DFT results

ωB97X-D3(BJ) predicts that the reactant complex of the gas-phase silylation Hf(N(CH3)2)3Cp + SiH4 → Hf(N(CH3)2)2(SiH3)Cp + HN(CH3)2 (S = 0) has a S − ΣS(free reactants) at 298 K, 1 bar of -110.9 J/(mol K) and a total Hirshfeld charge of the reactant 1 fragment of 0.01 e.